Calculated properties

Crystal  Space group  System  Theory  Remark  Result
cubic SeZn  -  Ge_Zn defect, defect charge +2, concentration 1e20 cm⁻³, carrier-phonon scattering not included  PBEsol (partly with r2SCAN force constants) + T-matrix and Boltzmann transport  the same calculation in r2SCAN missed its lab check on dopants that give free carriers; the defect's scattering is probably a little low; the change in the bonds probably reaches beyond the atoms calculated  mean phonon-defect scattering rate τ⁻¹ at a frequency of 0.5 THz 0.021 ns⁻¹; mean phonon-defect scattering rate τ⁻¹ at a frequency of 1 THz 0.37 ns⁻¹; mean phonon-defect scattering rate τ⁻¹ at a frequency of 1.5 THz 9.1 ns⁻¹; mean phonon-defect scattering rate τ⁻¹ at a frequency of 2 THz 59 ns⁻¹; mean phonon-defect scattering rate τ⁻¹ at a frequency of 3 THz 28 ns⁻¹
beta-Ga2O3  -  As_i defect, defect charge +5, concentration 1e20 cm⁻³, carrier-phonon scattering not included  r2SCAN + T-matrix and Boltzmann transport  this method missed its lab check on dopants that give free carriers; the defect's scattering is probably a little low  mean phonon-defect scattering rate τ⁻¹ at a frequency of 1.5 THz 19 ns⁻¹; mean phonon-defect scattering rate τ⁻¹ at a frequency of 2 THz 130 ns⁻¹; mean phonon-defect scattering rate τ⁻¹ at a frequency of 3 THz 250 ns⁻¹; mean phonon-defect scattering rate τ⁻¹ at a frequency of 4 THz 250 ns⁻¹; mean phonon-defect scattering rate τ⁻¹ at a frequency of 6 THz 290 ns⁻¹
GaInO4Zn  No. 160  Ga vacancy, ordered model, q = -3, n_def = 1×10²⁰ cm⁻³, without phonon-carrier scattering  PBEsol (partly with r2SCAN force constants) + T-matrix and Boltzmann transport  the same calculation in r2SCAN missed its lab check on dopants that give free carriers; the defect's scattering is probably a little low; the real, disordered material conducts heat much less well; a lower structure may have been missed; this charge state may not be the stable one  mean phonon-defect scattering rate τ⁻¹ at a frequency of 0.5 THz 0.16 ns⁻¹; mean phonon-defect scattering rate τ⁻¹ at a frequency of 1 THz 2.7 ns⁻¹; mean phonon-defect scattering rate τ⁻¹ at a frequency of 1.5 THz 18 ns⁻¹; mean phonon-defect scattering rate τ⁻¹ at a frequency of 2 THz 110 ns⁻¹